{"compound": "alpha-quartz SiO2", "space_group": "P3221", "system": "F on O's site next to F on O's site, charge +1, spin 1/2, about C1 symmetry, nucleus: O with 2 Si at 1.59 to 1.63 Å, 1.59 Å from the atom with the most spin, the higher in isotropic coupling's size of 2 such", "method": "r²SCAN on HSE06 geometries", "remark": "this charge is never the stable one", "¹⁷O nuclear quadrupole coupling e²Qq/h [MHz]": -4.75, "spin density integrated over the atom's Voronoi cell [electrons]": 0.085}
{"compound": "second transition state in the aqueous cleavage of the Si-O bond of Si(C(CH3)3)(OH)2-OSiH3 (a cluster model of a low-k film or a silane's monolayer) by F⁻", "system": "3 further explicit waters, etchant at 1 mol/L, associative path; at this point: Si-O breaks", "method": "ωB97M-V/SMD//B3LYP-D4", "Wiberg bond index of the Si–O bond to the leaving group": 0.25, "partial charge on the central Si from IAO population analysis [e]": 1.79, "charge of the departing O atom in the intrinsic atomic orbital basis [e]": -1.03}
{"compound": "gas-phase reaction InMe2(SMe) → InMe2 + SMe", "method": "ωB97M-V//PBE0-D3(BJ)", "remark": "not checked against measurements", "ΔH_diss(298 K) of the bond [kJ/mol]": 305.5, "Gibbs free energy change of the reaction at 298 K and 1 bar [kJ/mol]": 259, "Gibbs free energy change of the reaction at 500 K and 1 bar [kJ/mol]": 224, "Gibbs free energy change of the reaction at 700 K and 1 bar [kJ/mol]": 190}
{"compound": "gas-phase dissociative electron attachment e⁻ + LaHEt2 → LaEt2⁻ (rearranged) + H", "method": "B2GP-PLYP-D3(BJ)//ωB97X-D3(BJ)", "remark": "not checked against measurements", "thermodynamic threshold energy at 0 K [eV]": 2.30}
{"compound": "otherwise H-covered Si(001)-2×1", "system": "band of the Si-Cl stretch of Cl bonded to Si (mixed with the motion of the slab's own bonds; 2 modes per cell) at the reacting site after the step SiH2Cl2(g) → SiH2Cl* + Cl* (at the two atoms of one dimer (bare Si and bare Si)), 2.4 nm² cell", "method": "r²SCAN+rVV10", "remark": "the product may have lower forms", "mean harmonic wavenumber weighted by IR intensity [cm-1]": 537, "harmonic wavenumber ν̃ of the deuterated analogue (D instead of H) [cm-1]": 523}
{"compound": "parallel-plate capacitor of wurtzite-type AlN(0001) with both Al(111) plates grounded", "system": "6 cation planes thick, fcc Al strained to fit the film, abrupt single-domain model", "method": "r²SCAN+rVV10", "remark": "the same calculation in HSE06 missed its lab check; the film is so thin that its interfaces distort its middle; an electrode reconstructed", "Φn (P pointing away from the interface) [eV]": 2.26, "φBn at the interface where P points from the film into the electrode [eV]": 2.36, "hole barrier height for polarization directed away from the interface [eV]": 2.67, "Φp (P pointing toward the interface) [eV]": 2.57}
{"compound": "TiI4 adspecies on the Al termination of Al3Ti(110)", "method": "rev-vdW-DF2", "remark": "this method missed its lab check", "adsorption energy (negative values indicate binding) [eV]": -2.44, "formation energy relative to Ti(s), HI(g) and H2(g) [eV]": -6.93}
{"compound": "cation-codoped polar orthorhombic HfO2 containing Al (3.12% of cation sites) and V (3.12% of cation sites)", "system": "stress-free, one quasi-random Hf30AlVO64 cell, single domain, axis 1 the long one and 3 along the polarization as counted from fluorite", "method": "LDA", "remark": "not checked against measurements", "stiffness tensor element c11 [GPa]": 362, "stiffness tensor element c22 [GPa]": 390, "stiffness tensor element c33 [GPa]": 391, "stiffness tensor element c23 [GPa]": 127, "stiffness tensor element c13 [GPa]": 109, "stiffness tensor element c12 [GPa]": 136}
{"compound": "low-density amorphous InGaZnO4 (4.75 g/cm³)", "system": "O atom (neighbours Ga at 1.79 Å (which has 3 O), Zn at 1.92 Å (4 O), In at 2.15 Å (5 O); 2.66 Å from the defect) at an O vacancy (charge +1; the missing O was bonded to 1 In and 2 Ga; nearest metals Ga at 1.9 Å, In at 2.2 Å, Ga at 2.6 Å, Zn at 3.2 Å and Zn at 3.3 Å)", "method": "HSE06 on r²SCAN geometries", "remark": "a learned potential made the glass; this form is never the stable one in HSE06", "Ns↑ − Ns↓ in the atom's PAW sphere [electrons]": 0.006, "atomic p spin population (PAW sphere) [electrons]": 0.054}
{"compound": "hydroxylated α-Al2O3(0001) surface with 15.3 bridging OH groups per nm²", "system": "Al atom (bonded to H and 2 C, and to O of the surface) of intact adsorbed AlHMe2, coverage 0.73 per nm²", "method": "HSE06 ΔSCF on r²SCAN+rVV10 geometries", "remark": "its lab check passed, but had no case like this", "binding energy offset of the aluminum 2p3/2 photoemission peak from the substrate's own peak [eV]": -0.41}
{"compound": "Si2N2O", "system": "nitrogen recoil atom, sinoite structure, axes c < b < a, bonded to 3 Si, 200-atom cell at 0 K, kicked along [0.34 0.45 -1], 51° from pointing at a bonded neighbour, on a line that passes 1.3 Å from the Si atom 1.1 Å ahead, one trajectory after a recoil of 17.2 eV", "method": "RPBE on r²SCAN geometries", "remark": "not checked against measurements", "stored energy of the relaxed damage [eV]": 9.04}
{"compound": "amorphous oxide with a metal composition of In:Ga:Zn = 1:3:2", "system": "O atom (bonded to 1 In and 2 Ga; 2.68 Å from the defect) at an O vacancy holding two H (charge +2; as one H on metal and a hydroxyl; the missing O was bonded to 2 In and 1 Ga; nearest metals Ga at 1.9 Å, In at 2.1 Å, In at 2.2 Å, Ga at 3.2 Å and Ga at 3.2 Å)", "method": "r²SCAN", "remark": "such values missed their lab check; a learned potential made the glass", "¹⁷O quadrupolar coupling constant C_Q [MHz]": 5.41, "EFG asymmetry parameter η": 0.60}
{"compound": "diffusion of the Si vacancy along the coincidence interface of tetragonal WSi2(110) with Ta-terminated WC-type TaN(0001)", "system": "matched at 4:9 surface cells, rotated by 0.2°, TaN strained by 3.1% and 2.3%", "method": "RPBE", "remark": "the same calculation in r2SCAN missed its lab check; an idealized interface", "E_seg relative to the same defect in bulk WSi2 (negative = bound) [eV]": -1.17}
{"compound": "SiF2 on Si-terminated C54-TiSi2(111)", "method": "optB88-vdW//rev-vdW-DF2", "remark": "the same calculation in rev-vdW-DF2 missed its lab check", "adsorption energy (negative values indicate binding) [eV]": -1.61, "formation energy relative to HF(g), SiH4(g) and H2(g) [eV]": -2.80}
{"compound": "dissociative ionization of gaseous La(OH)3 by electron impact to give La(OH)2 + OH⁺ + 2 e⁻", "method": "r²SCAN-D4//ωB97X-D3(BJ)", "remark": "not checked against measurements", "thermodynamic threshold energy at 0 K [eV]": 18.01}
{"compound": "Au", "space_group": "#225", "system": "self-supporting film (orientation (100), thickness 1.24 nm), 6 atomic layers, 300 K, current along [011]", "method": "PBEsol on rescaled r²SCAN geometries", "remark": "not checked against measurements", "Sharvin conductance per unit width with EF shifted by -0.2 eV [G₀/nm]": 13.5, "Sharvin conductance per unit width with EF shifted by -0.1 eV [G₀/nm]": 13.5, "Sharvin conductance per unit width with EF shifted by +0.1 eV [G₀/nm]": 13.8, "Sharvin conductance per unit width with EF shifted by +0.2 eV [G₀/nm]": 14.2}